Simulation summary

gas-phase reaction SbH2(SH) → SbH2 + SH by a collision-limit estimate on ωB97M-V//PBE0-D3(BJ) (remark: not checked against measurements) -> log10 of an upper bound on the high-pressure rate constant in s⁻¹ (200 °C) -10.2, log10 of an upper bound on the high-pressure rate constant in s⁻¹ (300 °C) -5.5, log10 of an upper bound on the high-pressure rate constant in s⁻¹ (400 °C) -2.2
gas-phase reaction GaH2(NCO) → GaH2 + NCO by a collision-limit estimate on CCSD(T)//PBE0-D3(BJ) (remark: not checked against measurements) -> log10 of an upper bound on the high-pressure rate constant in s⁻¹ (200 °C) -31.8, log10 of an upper bound on the high-pressure rate constant in s⁻¹ (300 °C) -23.2, log10 of an upper bound on the high-pressure rate constant in s⁻¹ (400 °C) -17.1
gas-phase reaction W(CO)5(thf) → W(CO)4(thf) + CO, thf: tetrahydrofuran by a collision-limit estimate on ωB97M-V//PBE0-D3(BJ) (remark: not checked against measurements) -> log10 of an upper bound on the high-pressure rate constant in s⁻¹ (200 °C) 1.3, log10 of an upper bound on the high-pressure rate constant in s⁻¹ (300 °C) 4.2, log10 of an upper bound on the high-pressure rate constant in s⁻¹ (400 °C) 6.3
gas-phase reaction SbCl3(NMe3) → SbCl3 + NMe3 by a collision-limit estimate on ωB97M-V//PBE0-D3(BJ) (remark: not checked against measurements) -> log10 of an upper bound on the high-pressure rate constant in s⁻¹ (200 °C) 11.6, log10 of an upper bound on the high-pressure rate constant in s⁻¹ (300 °C) 12.7
gas-phase reaction AlF3(PMe3) → AlF3 + PMe3 by a collision-limit estimate on CCSD(T)//PBE0-D3(BJ) (remark: not checked against measurements) -> log10 of an upper bound on the high-pressure rate constant in s⁻¹ (200 °C) 2.3, log10 of an upper bound on the high-pressure rate constant in s⁻¹ (300 °C) 5.0, log10 of an upper bound on the high-pressure rate constant in s⁻¹ (400 °C) 6.9
gas-phase reaction Ni(C2H4)(CO)3 → Ni(CO)3 + C2H4 by a collision-limit estimate on r2SCAN-D4//PBE0-D3(BJ) (remark: not checked against measurements) -> log10 of an upper bound on the high-pressure rate constant in s⁻¹ (200 °C) 8.0, log10 of an upper bound on the high-pressure rate constant in s⁻¹ (300 °C) 9.7, log10 of an upper bound on the high-pressure rate constant in s⁻¹ (400 °C) 10.8
the gas-phase reaction [AlH3]2 → 2 AlH3 by a collision-limit estimate on r2SCAN-D4//PBE0-D3(BJ) (remark: not checked against measurements) -> log10 of an upper bound on the high-pressure rate constant in s⁻¹ (200 °C) -0.6, log10 of an upper bound on the high-pressure rate constant in s⁻¹ (300 °C) 2.4, log10 of an upper bound on the high-pressure rate constant in s⁻¹ (400 °C) 4.5
gas-phase reaction Ta(NtBu)I3 → Ta(NtBu)I2 + I by a collision-limit estimate on ωB97M(2)//PBE0-D3(BJ) (remark: not checked against measurements) -> log10 of an upper bound on the high-pressure rate constant in s⁻¹ (200 °C) -19.7, log10 of an upper bound on the high-pressure rate constant in s⁻¹ (300 °C) -13.1, log10 of an upper bound on the high-pressure rate constant in s⁻¹ (400 °C) -8.5
gas-phase reaction ScBr → Sc + Br by a collision-limit estimate on r2SCAN-D4//PBE0-D3(BJ) (remark: not checked against measurements; a ground state's spin is unsure) -> log10 of an upper bound on the high-pressure rate constant in s⁻¹ (200 °C) -30.6, log10 of an upper bound on the high-pressure rate constant in s⁻¹ (300 °C) -22.6, log10 of an upper bound on the high-pressure rate constant in s⁻¹ (400 °C) -17.0
gas-phase reaction Bi(CF3)3 → Bi(CF3)2 + CF3 by a collision-limit estimate on r2SCAN-D4//PBE0-D3(BJ) (remark: not checked against measurements) -> log10 of an upper bound on the high-pressure rate constant in s⁻¹ (200 °C) -0.7, log10 of an upper bound on the high-pressure rate constant in s⁻¹ (300 °C) 2.9, log10 of an upper bound on the high-pressure rate constant in s⁻¹ (400 °C) 5.4
gas-phase reaction InMe3(OMe2) → InMe3 + Me2O by a collision-limit estimate on PBE0-D3(BJ) (remark: not checked against measurements; at the collision or kT/h limit) -> log10 of an upper bound on the high-pressure rate constant in s⁻¹ (300 °C) 13.1
gas-phase reaction Cr(C2Me2)(CO)5 → Cr(C2Me2)(CO)4 + CO, C2Me2: 2-butyne by a collision-limit estimate on PBE0-D3(BJ) (remark: not checked against measurements) -> log10 of an upper bound on the high-pressure rate constant in s⁻¹ (200 °C) 9.9, log10 of an upper bound on the high-pressure rate constant in s⁻¹ (300 °C) 11.2, log10 of an upper bound on the high-pressure rate constant in s⁻¹ (400 °C) 12.1